Calculated properties

Q: What does DFT (LDA) give for a nanosheet of SSe<sub>3</sub>Sn<sub>2</sub> in Cm (1L) (remark: doubtful)?
A: The electron affinity (EA) is 5.28 eV.